DFT-r2SCAN predicts that Ti<sub>3</sub>Ru<sub>4</sub>Ga (R-3m) has an avg. Bader vol. (Ti) of 9.0 Å³, an avg. Bader vol. (Ru) of 18.5 Å³ and an avg. Bader vol. (Ga) of 12.2 Å³.
DFT-r2SCAN predicts that In<sub>3</sub>HfF<sub>7</sub> (Cm) has a F 2p orbital occupancy per atom of 5.5 and a centroid of the occupied F 2p PDOS (E<sub>VBM</sub> = 0) of -4.83 eV.
DFT-r2SCAN predicts that YMgPdIn (F-43m) has an optical dielectric constant (real part, 633 nm) of -3.8 and an imaginary part of the dielectric function at 633 nm of 6.2.
r2SCAN+rVV10 predicts that Na3InCl6 (P-31c) has an E(VB) − E(VB−1) of 0.00 eV.
r2SCAN+U gives Na<sub>3</sub>Mg<sub>2</sub>MoO<sub>6</sub> (C2/m) a separation of the two highest valence bands in the VBM spin channel of 1.58 eV.
r2SCAN with spin–orbit coupling predicts that Na2LiI2Br (Cmc21) has a r2SCAN E<sub>g</sub> w/ SOC of 4.45 eV.
DFT-r2SCAN predicts that Ni<sub>3</sub>Pt<sub>4</sub>Cu (Pmma) has a ⟨q<sub>Bader</sub>⟩(Ni) of 0.44 e, a ⟨q<sub>Bader</sub>⟩(Pt) of -0.42 e and a ⟨q<sub>Bader</sub>⟩(Cu) of 0.39 e.
r2SCAN+rVV10 predicts that Rb2S3 (Cmc21) has a bulk modulus K of 19 GPa.
DFT-HSE06 predicts that Cr7TiO12 (P1) has a highest Cr on-site moment magnitude within atom-centered spheres of 2.45 μ_B and a highest Ti on-site moment magnitude within atom-centered spheres of 0.64 μ_B.
r2SCAN+rVV10 predicts that BaZrBi<sub>2</sub> (R-3m) has a (ρλ)_max (worst transport axis) of 77.4 ×10⁻¹⁶ Ω m².
DFT-r2SCAN predicts that Hf2Cd (I4/mmm) has a shear modulus of 47.6 GPa, a Young modulus of 122 GPa, a Poisson's ratio (μ) of 0.28, a mass density of 12 g/cm^3, a bulk modulus −V(∂P/∂V) of 93.5 GPa and a universal anisotropy index A^U of 1.9.
r2SCAN+rVV10 gives BaSrNiCu (R3m) an optical dielectric constant (real part, 633 nm) of -0.39 and an imaginary part of the dielectric function at 633 nm of 14.
DFT-r2SCAN predicts that Ta<sub>5</sub>Mn<sub>24</sub> (I-43m) has a distance between nearest manganese atoms of 2.40 Å and a nearest-neighbour Ta–Mn distance of 2.74 Å.
DFT-r2SCAN gives Ni<sub>6</sub>Ga<sub>2</sub>B (Fm-3m) a shear modulus of 58.1 GPa, a Young modulus of 159 GPa, a Poisson's ratio (μ) of 0.37, a mass density of 8.64 g/cm^3, a bulk modulus −V(∂P/∂V) of 202 GPa and a universal anisotropy index A^U of 0.00.
r2SCAN+rVV10 shifted to the HSE06 gap gives FrAgThS<sub>3</sub> (Cmcm) a photon energy at which the direct absorption coefficient reaches 1 μm⁻¹ of 3.59 eV, a calculated absorption onset energy minus bandgap of 0.30 eV, a photon energy at which the direct absorption coefficient reaches 10 μm⁻¹ of 3.92 eV, a direct contribution to the absorption coefficient at 589 nm of 0.00 per μm and a limiting efficiency of a 0.5-micrometre-thick solar cell based on the direct absorption spectrum of 1.1 %.
DFT-r2SCAN predicts that HoNiGe<sub>3</sub> (Cmmm) has a nearest-neighbour Ni–Ge distance of 2.27 Å and a nearest-neighbour Ho–Ge distance of 3.05 Å.
DFT-r2SCAN predicts that Ni<sub>2</sub>CoS<sub>4</sub> (Imma) has a reflectivity for light of wavelength 450 nm of 49 %, a reflectivity for light of wavelength 550 nm of 52 %, a reflectivity for light of wavelength 633 nm of 52 % and a reflectivity for light of wavelength 650 nm of 51 %.
DFT-r2SCAN predicts that TiMoRh<sub>6</sub> (P4/mmm) has a second-order elastic constant C<sub>11</sub> of 519 GPa, a second-order elastic constant C<sub>12</sub> of 112 GPa, a second-order elastic constant C<sub>13</sub> of 193 GPa, a second-order elastic constant C<sub>33</sub> of 442 GPa, a second-order elastic constant C<sub>44</sub> of 202 GPa and a second-order elastic constant C<sub>66</sub> of 116 GPa.
r2SCAN+rVV10 gives Ca<sub>2</sub>SnTe<sub>3</sub> (P-3m1) a bulk modulus divided by modulus of rigidity of 1.61, a longitudinal wave velocity of 3.96 km/s, a shear sound velocity of 2.31 km/s, an average speed of sound of 2.56 km/s, a characteristic Debye temperature Θ of 239 K and a lower limit of lattice thermal conductivity of 0.47 W m⁻¹ K⁻¹.
DFT-r2SCAN gives Y<sub>2</sub>Ir<sub>2</sub>Ga (C2/c) a second-order elastic constant C<sub>46</sub> of 0.1 GPa.
DFT-r2SCAN predicts that Ca<sub>13</sub>Y<sub>6</sub>F<sub>43</sub> (R3) has a bandgap pressure coefficient α<sub>P</sub> of 3.7 meV/GPa, a calculated bandgap volume deformation potential α<sub>V</sub> of -0.34 eV, a calculated hydrostatic deformation potential of the lowest direct gap (dE/d ln V) of -1.63 eV and a bulk modulus −V(∂P/∂V) of 91.5 GPa.
r2SCAN shifted to the HSE06 gap gives LiSr<sub>4</sub>B<sub>3</sub>N<sub>6</sub> (Im-3m) a photon energy at which the direct absorption coefficient reaches 10 μm⁻¹ of 4.73 eV, a direct contribution to the absorption coefficient at 589 nm of 0.00 per μm and a limiting efficiency of a 0.5-micrometre-thick solar cell based on the direct absorption spectrum of 0.0 %.
DFT-r2SCAN gives Na3La2TiS6 (C2/m) a nearest-neighbour Ti–S distance of 2.52 Å, a nearest-neighbour Na–S distance of 2.85 Å and a nearest-neighbour La–S distance of 2.86 Å.
DFT-r2SCAN predicts that In<sub>3</sub>Sn<sub>2</sub>Bi (P2<sub>1</sub>/m) has a distance between nearest tin atoms of 2.98 Å, a distance between nearest indium atoms of 3.02 Å, a nearest-neighbour In–Bi distance of 3.05 Å and a nearest-neighbour In–Sn distance of 3.10 Å.